Compound & Symmetry & Case & Functional & Remark & Result & observed \\
\hline
Mg$_2$CdZnS$_4$ & #156 & P3m1 atomic arrangement with 30% mixed pairs & HSE06 hybrid DFT & - & density 3.249 g/cm³; mean distance to the nearest neighbour 2.424 Å; lattice constant a 4.003 Å; lattice constant c 26.12 Å & - \\
Cd$_2$HgS$_3$ & #139 & - & r2SCAN meta-GGA & - & density 6.989 g/cm³; mean distance to the nearest neighbour 2.730 Å; lattice constant a 3.862 Å; lattice constant c 16.62 Å; mean distance from the S site to its 6 nearest neighbours 2.744 Å & - \\
Hg$_2$Cd$_3$Se$_4$Te & #44 & - & HSE06 hybrid DFT & - & density 6.457 g/cm³; mean distance to the nearest neighbour 2.689 Å; lattice constant a 4.418 Å; lattice constant b 4.423 Å; lattice constant c 31.11 Å; mean distance from the Hg site to its 4 nearest neighbours 2.716 Å & - \\
Al4ZrGeS10 & Amm2 & - & r2SCAN meta-GGA & - & density 2.971 g/cm³; mean distance to the nearest neighbour 2.372 Å; lattice constant a 11.70 Å; lattice constant b 4.777 Å; lattice constant c 11.84 Å; mean distance from the S site to its first shell of neighbours 2.448 Å & - \\
CsKGe$_2$Bi$_2$ & #156 & - & r2SCAN meta-GGA & - & density 5.581 g/cm³; mean distance to the nearest neighbour 3.083 Å; lattice constant a 4.318 Å; lattice constant c 13.55 Å; mean distance from the Bi site to its 3 nearest neighbours 2.836 Å & - \\
Ag$_2$TiSe$_3$ & #36 & - & GGA-PBEsol & - & density 5.896 g/cm³; mean distance to the nearest neighbour 2.428 Å; lattice constant a 11.55 Å; lattice constant b 7.018 Å; lattice constant c 6.955 Å; mean distance from the Ti site to its 4 nearest neighbours 2.403 Å & - \\
ScCrC$_2$ & #129 & - & GGA-PBEsol & - & density 4.927 g/cm³; mean distance to the nearest neighbour 1.781 Å; lattice constant a 3.268 Å; lattice constant c 7.635 Å; mean distance from the Cr site to its 4 nearest neighbours 2.116 Å & - \\
Cr$_2$Pd$_3$Pt$_3$ & #69 & - & r2SCAN meta-GGA & not the ground state & density 14.14 g/cm³; mean distance to the nearest neighbour 2.748 Å; lattice constant a 7.771 Å; lattice constant b 7.773 Å; lattice constant c 7.844 Å; mean distance from the Cr site to its 12 nearest neighbours 2.756 Å & - \\
IrGeTe$_4$ & #10 & - & r2SCAN+rVV10 & - & density 8.421 g/cm³; mean distance to the nearest neighbour 2.676 Å; lattice constant a 5.438 Å; lattice constant b 4.010 Å; lattice constant c 7.013 Å; β of the conventional cell 91.45 ° & - \\
Ni$_2$PdSn$_2$ & #156 & - & r2SCAN meta-GGA & - & density 9.391 g/cm³; mean distance to the nearest neighbour 2.546 Å; lattice constant a 4.228 Å; lattice constant c 5.268 Å; mean distance from the Pd site to its 11 nearest neighbours 2.782 Å & - \\
In$_3$B$_3$PSb$_5$ & #25 & - & GGA-PBEsol & - & density 6.788 g/cm³; mean distance to the nearest neighbour 2.479 Å; lattice constant a 5.047 Å; lattice constant b 5.088 Å; lattice constant c 9.686 Å; mean distance from the B site to its first shell of neighbours 2.719 Å & - \\
AlGaSe$_2$ & #8 & - & HSE06+D3 & - & density 4.181 g/cm³; mean distance to the nearest neighbour 2.436 Å; lattice constant a 6.519 Å; lattice constant b 11.29 Å; lattice constant c 8.529 Å; β of the conventional cell 104.8 ° & - \\
FeCo3 & P4/mmm & - & GGA-PBEsol & not the ground state & density 9.368 g/cm³; mean distance to the nearest neighbour 2.430 Å; lattice constant a 3.450 Å; lattice constant c 6.929 Å; mean distance from the Co site to its 12 nearest neighbours 2.443 Å & - \\
Rh & Fm-3m & -2% biaxial strain in the (110) plane & r2SCAN meta-GGA & - & density 12.80 g/cm³; mean distance to the nearest neighbour 2.633 Å; shortest distance from Rh to its first shell of neighbours 2.633 Å; longest distance from Rh to its first shell of neighbours 2.724 Å; strain normal to the (110) plane 1.370 % & unstrained Rh (ccp, Fm-3m): density 12.41 g/cm³ (293 K) \\
WCu$_6$Ti$_5$ & #65 & - & r2SCAN meta-GGA & - & density 7.877 g/cm³; mean distance to the nearest neighbour 2.530 Å; lattice constant a 4.273 Å; lattice constant b 12.83 Å; lattice constant c 6.188 Å; mean distance from the Cu site to its 8 nearest neighbours 2.636 Å & - \\
Ca$_2$MnO$_3$Br & #129 & - & r2SCAN+D3(BJ) & not the ground state & density 4.102 g/cm³; mean distance to the nearest neighbour 2.185 Å; lattice constant a 3.762 Å; lattice constant c 15.05 Å; mean distance from the Mn site to its 5 nearest neighbours 1.916 Å & - \\